Calculated properties

Crystal	Symmetry	Case	Method	Remark	Result
a-InGaZnO (In:Ga:Zn = 1:4:1)	-	Ga atom (bonded to 6 O at 1.96 to 2.07 Å), defect-free, melt-quenched sample 5	DFT (r2SCAN)	such values missed their lab check; a learned potential made the glass; the sign means little, as η is near 1	quadrupole coupling C_Q of ⁷¹Ga -8.3 MHz; field-gradient asymmetry η 0.91
bare (0001)-oriented Ru	-	band of the antisymmetric C-H stretch of CH3 bonded to N (2 modes per cell) at the reacting site before the step NMe2* → MeN=CH2* + H* (earlier: NMe2 is adsorbed alone), in-plane cell area of 1.0 nm²	DFT (PBEsol)	-	mean length of the stretching bonds 1.108 Å
(Ca, Sn)-codoped w-GaN with Ca on 12.5% and Sn on 12.5% of cation sites	-	unstressed, one Ga36Ca6Sn6N48 SQS, uniform polarity inversion across the flat-layer hexagonal state	DFT (PBEsol)	the same calculation in r2SCAN+rVV10 missed its lab check; real films switch at far lower fields	intrinsic coercive field from the path's steepest slope (forward) 30.2 MV/cm; intrinsic coercive field from the path's steepest slope (backward) 29.6 MV/cm
TiTaN2	I41/amd	Na migration by the interstitial mechanism, an ordered alloy	DFT (r2SCAN)	-	Bader charge of Na (in the lowest state) 0.82 e; magnetic moment of Na (in the lowest state) 0 μB; relaxation volume (in the lowest state) 24.0 Å³; shortest Na-N distance (in the lowest state) 2.22 Å
single hafnium adatom at the B-type step edge, with its triangular microfacet, on platinum (111)	-	-	transition-state theory on RPBE with PBEsol's prefactor	the same calculation in r2SCAN+rVV10 missed its lab check on barriers; a lower route may have been missed; the adatom is metastable, as it's lower once it enters or rearranges the surface; only a scale, as the barrier is under 3 kT	rate per path of hopping on the terrace (400 °C) 1.2e+11 s⁻¹
reaction Ta(N(CH3)2)4(NH3)* → Ta(HN(CH3)2)(N(CH3)2)3(NH2)* on N-terminated ε-TaN(10-11)	-	-	harmonic transition-state theory on r2SCAN+rVV10//rev-vdW-DF2	the same calculation in rev-vdW-DF2 missed its lab check on barriers; a reactant or product has no intact minimum; further bonds break past the saddle	log10 of the forward rate constant in s⁻¹ (200 °C) 5.5; log10 of the forward rate constant in s⁻¹ (300 °C) 6.6; log10 of the forward rate constant in s⁻¹ (400 °C) 7.4
gas-phase reaction between SiCl(CH3)3 and CH3 yielding Si(CH3)3 and CH3Cl by abstraction	-	-	PBE0-D3(BJ)//ωB97X-D3(BJ)	-	reaction enthalpy at 298 K 133.3 kJ/mol
alpha-aluminum oxide	R-3c, #167	substitutional Co on the Al site (Co_{Al}), charge -1, spin 3/2, about C3 symmetry, nucleus: Co with 6 O at 1.97 to 2.14 Å, part of the defect and with the most spin	hybrid DFT (HSE06)	-	net spin on the atom (in its Voronoi cell) 2.710 electrons; net s spin on the atom (in its PAW sphere) 0.006 electrons; net p spin on the atom (in its PAW sphere) 0.018 electrons; net d spin on the atom (in its PAW sphere) 2.672 electrons
O-deficient orthorhombic Pca2_1 ZrO2 with uncompensated vacancies on 3.12% of the O sites	-	epitaxially constrained to the polar phase's +2% biaxially strained (001) plane, in its own most stable orientation, Zr32O62 cell	DFT (r2SCAN)	not checked against measurements	shortest edge of the pseudocubic cell 5.009 Å; middle edge of the pseudocubic cell 5.175 Å; longest edge of the pseudocubic cell 5.388 Å
Si dangling bond (backed by three N) after H addition, near the Si3N4/GaN(1-100) interface	-	4.5 Å deep in a-Si3N4, measured from interface 1	hybrid DFT (HSE06)	one site in one model; shallow levels aren't counted; a lower structure may be missing	stable charge with the Fermi level at the VBM of GaN 2 e; stable charge with the Fermi level at the CBM of GaN 0.00 e
AuSn	P63/mmc	NiAs-type structure, in shear on (10-10) along [-12-10], other stresses relaxed	RPBE	-	true shear stress (at 1.4% shear strain) 0.18 GPa; true shear stress (at 3.5% shear strain) 0.41 GPa; true shear stress (at 7% shear strain) 0.74 GPa; true shear stress (at 10.5% shear strain) 1.09 GPa; true shear stress (at 14% shear strain) 1.43 GPa; true shear stress (at 17.5% shear strain) 1.73 GPa
monoclinic gallium(III) oxide	-	C–vacancy complex (C_{O}–Vac_{O}), on O bonded to 3 Ga at 1.91 Å on average and O bonded to 4 Ga at 2.01 Å on average, magnetization 0 μB per cell at charge 0 and 1 μB per cell at charge -1	DFT (r2SCAN)	one charge is never the lowest (negative U); one vibration describes it poorly; such values missed their lab check	Huang Rhys factor (charge 0, from the geometry of charge -1) 73; effective phonon energy (charge 0, along the 0/-1 configuration coordinate) 18 meV; effective phonon energy (charge -1, along the 0/-1 configuration coordinate) 22 meV
interstitial H near the interface of HfO2 on GaN(0001)	-	0.1 Å into the GaN from interface 2, the N face, (000-1), of GaN against HfO2, bonded to 1 N at charge +1, bonded to 3 Hf at charge -1	DFT (r2SCAN)	one site in one model; includes a wider rearrangement of the stack; not converged with the cell's size; the same calculation in HSE06 missed its lab check	transition level above valence band of GaN (+1/-1) 1.89 eV
dinickel silicide	Pnma, #62	Cl interstitial migration, transport along [001], the axis of lowest mobility	PBEsol + harmonic transition-state theory on rescaled r2SCAN geometries and vibrations	not checked against measurements; the small cell strains the interstitial, raising its energy; the small cell strains the saddle, raising its energy; an unconverged hop may be higher; most of the impurity would be trapped at vacancies, so a measured diffusivity would be lower	log10 of the diffusivity in m²/s (100 °C) -17.3; log10 of the diffusivity in m²/s (400 °C) -12.6; log10 of the diffusivity in m²/s (800 °C) -10.4; activation energy of diffusion (Arrhenius slope at 400 °C) 0.78 eV; log10 of the diffusion prefactor D0 in m²/s (400 °C) -6.8
Mg-doped GaP (F-43m, 3.9×10²⁰ cm⁻³, 1.56% of Ga sites substituted)	-	non-SOC calculation, ordered array of neutral impurities, host at its undoped r2SCAN lattice constants	DFT (r2SCAN)	not checked against measurements	band velocity relative to the undoped band's (corrected for the array's band folding, at the Fermi surface) 0.95; spectral weight kept by the unfolded band (at the Fermi surface) 93 %; share of the band on Mg (at the Fermi surface) 0.5 %; share of the band on the replaced atom before doping (at the Fermi surface) 0.4 %
TiN	Fm-3m	Hf on Ti's site, rich limits set by the pure elements or spontaneous vacancies, ignoring other compounds	DFT (r2SCAN)	not checked against measurements	solution energy (Ti-rich, Hf from bulk Hf) -0.50 eV; solution energy (N-rich, Hf from bulk Hf) -2.72 eV
substitutional Pd at the Si site 0.4 Å below the Sc-terminated ScSi(010) surface	-	axis convention c < a < b	BEEF-vdW on rescaled rev-vdW-DF2 geometries	the same calculation in rev-vdW-DF2 missed its lab check on pure metals; reference state: run without spin, though it may be magnetic	segregation energy (from the like site 5.4 Å deep, negative if this site is favored) -0.25 eV
α-cristobalite SiO2(101) surface with 4.9 single silanol groups per nm²	-	band of the O-H stretch of weakly hydrogen-bonded OH bonded to Si (one mode per cell) at the reacting site after the step O-H* + Mo(NMe2)4 → O-Mo(NMe2)3* + HNMe2, in-plane cell area of 1.6 nm²	r2SCAN+rVV10	the product may have lower forms	mean length of the stretching bonds 0.967 Å; Cartesian force constant between the bond's two atoms (along the bond) 47.8 eV/Å²; hydrogen-bond length from H to O 2.33 Å
aq. Br2 oxidation of Cd(OH)(H2O)2-SH (Cd-S bond, CdS cluster model)	-	explicit solvation by 3 extra waters, 1 molar etchant, oxidation in more than one elementary step	ωB97M-V/C-PCM//B3LYP-D4	this method missed its lab check; includes the metal's uptake of water; the metal may hold too few waters	Gibbs energy of the reactant complex relative to the separated reactants (25 °C) -6.3 kJ/mol; Gibbs energy of the first intermediate relative to the separated reactants (with the bond whole and no new group other than water on the metal, 25 °C) -50.1 kJ/mol; Gibbs energy of the second transition state relative to the separated reactants (Br-Br breaks and 2 H transfers, 25 °C) -42.6 kJ/mol; Gibbs energy of the second intermediate relative to the separated reactants (with the bond whole and no new group other than water on the metal after the oxidant has split, 25 °C) -174.1 kJ/mol; Gibbs energy of the third transition state relative to the separated reactants (Cd-Br forms, 25 °C) -160.9 kJ/mol; Gibbs energy of the third intermediate relative to the separated reactants (with the bond whole and a new group other than water on the metal after the oxidant has split, 25 °C) -187.3 kJ/mol
aqueous half-reaction [Ru(NH3)6(H2O)]⁴⁺ + e⁻ ⇌ [Ru(NH3)6]³⁺ + H2O	-	-	PBE0-D3(BJ)/SMD//B3LYP-D4 with no outer waters and a literature proton hydration energy	the same calculation in ωB97M-V/SMD missed its lab check; the method's mean absolute error on like measurements is 0.38 V	standard reduction potential vs SHE 2.60 V
Sn ad-cluster of 6 atoms on Si(111) with full H termination, one H to each top Si atom	-	lowest-energy structure found, unreacted with the surface	rev-vdW-DF2	the same calculation in r2SCAN+rVV10 missed its lab check; includes a change of depth between the clusters; rests on an intact structure that is metastable against reacting with the surface	energy to split into adsorbed clusters of 4 and 2 atoms 3.34 eV
As2Se3 (amorphous)	-	one H2O molecule, most stable site in a single supercell, center 3.02 Å from the nearest unperturbed host atom, shortest guest–host distance d(H–Se) = 2.50 Å	rev-vdW-DF2 on r2SCAN+rVV10 geometries	not checked against measurements; a learned potential made the glass	solution energy (from the free gas, negative if bound) -0.56 eV
PtF6 + CH3OH → Pt(CH3O)F5 + HF protolysis transition state in the gas phase	-	reaction path with spin multiplicity 3, step 1 of 2	ωB97X-D3(BJ)	-	H-F distance (bond that the reaction forms) 0.95 Å; H-F Mayer bond order (bond that the reaction forms) 0.89
one Pb atom on free-standing monolayer GaSe with one Se vacancy in the upper face	-	where it lands from above	r2SCAN+rVV10	this method missed its lab check	height above the sheet's mid-plane 3.30 Å
non-crystalline Ga-Zn oxide of metal composition Ga:Zn = 1:1	-	Ga atom (bonded to 4 O; 3.65 Å from the defect) at interstitial H (charge +1; as a hydroxyl; nearest metals Zn at 2.3 Å, Zn at 2.4 Å, Zn at 2.4 Å, Zn at 2.6 Å and Ga at 3.6 Å)	HSE06 on r2SCAN geometries	such values missed their lab check; a learned potential made the glass	quadrupole coupling C_Q of ⁷¹Ga 17.8 MHz
Sn-decorated Σ7(321)/[-111] STGB in bcc-Mo	-	substituted for Mo, areal solute concentration 1.08 atoms/nm²	PBEsol + Landauer transport	the same calculation in r2SCAN missed its lab check on pure metals' clean boundaries; may not be converged	specific resistance added to the clean boundary's 0.055 fΩ m²; specific resistance 0.793 fΩ m²; mean electron reflection probability 49.4 %; Landauer conductance per area 0.6233 ×10¹⁵ S/m²
Si(CH2SiH3)(OH)2-NHSiH3 + OH⁻ + N(CH3)4⁺ reaction (aqueous, Si-N cleavage, SiCN cluster model)	-	3 additional explicit water molecules, 1 M preassociated etchant, associative pathway	PBE0-D3(BJ)/SMD//B3LYP-D4	this method missed its lab check; the change with temperature is unreliable; ωB97M-V's Si-N barriers are far below those from measured etch rates	log10 of the Eyring rate per bond in s⁻¹ (80 °C, 1 mol/L of preassociated etchant) 2.1
Ni(dmap)2 adsorbed on Ni/Si-terminated NiSi(111) precovered with 3.9 CH3 per nm²	-	1.54 nm² cell, dmap: 1-dimethylamino-2-propoxide	RPBE//rev-vdW-DF2	the same calculation in rev-vdW-DF2 missed its lab check on clean surfaces; a bond is so stretched that an adsorbate may be little more than its pieces	adsorption energy (negative if bound) -0.04 eV
tetragonal (P42/nmc) ZrO2:Er with Er at a cation-site fraction of 6.25% and compensating V_O at an O-site fraction of 1.56%	-	epitaxially strained to the (001) plane of the polar phase at 0% biaxial strain, in its own lowest-energy orientation, single Zr30Er2O63 SQS	r2SCAN+rVV10	this method missed its lab check	energy relative to the polar Pca21 film 8.5 meV per formula unit
thermal ALD of TiSi2 on Si/Ti-terminated C54-TiSi2(131) (axes a < b < c) from Ti(N(CH3)2)2Cl2, then SiH3CH3	-	doses: 10 Pa for 2 s then 100 Pa for 10 s, with 5 s purges	a mean-field microkinetic model on r2SCAN+rVV10//rev-vdW-DF2 (worse than guessing on published processes)	this model missed its lab check; growth from the precursor alone may be false; the model has no sink for the precursor's carbon, so any that stays limits growth; saturation is unsure, as dense layers rebuild the surface; no growth of TiSi2, with solid C favoured; that may be false, as this functional puts deposition too far uphill	net Si growth per cycle (200 °C) 0.00 atoms/nm²; net Ti growth per cycle (200 °C) 0.00 atoms/nm²
Hf2Si2O5N2 (amorphous)	-	reaction Hf-O + HCl → Hf-Cl + H-O of one molecule with one Hf-O bond, at one 2.22 Å bond taken as typical, where the attacked hafnium bonds to 4 O and 2 N and the departing oxygen to 1 Si and 2 Hf, making angles of 93° and 135° with the bond	PBE0-D3(BJ) on r2SCAN+rVV10 geometries	the same calculation in r2SCAN+rVV10 missed its lab check on reaction energies; a learned potential made the glass; other bonds change too; the search is unsure in glasses with a metal; the molecule splits at another bond first	reaction energy (from the free gas and the empty glass, negative if favourable) -0.44 eV
hydroxylated MgO(111) with 13.1 bridging OH per nm²	-	etch step *Mg + *OH + HF(g) → *Mg-F + H2O(g) (HF turning OH into H2O), simulation cell of 0.91 nm²	r2SCAN+rVV10	the saddle may be that of another motion	Mg-F distance at the transition state (a bond that the reaction forms) 3.22 Å; O-H distance at the transition state (a bond that the reaction forms) 1.04 Å; F-H distance at the transition state (a bond that the reaction breaks) 1.42 Å; O-Mg distance at the transition state (a bond that the reaction breaks, shortest of 3) 3.42 Å; O-Mg distance at the transition state (a bond that the reaction breaks, longest of 3) 3.94 Å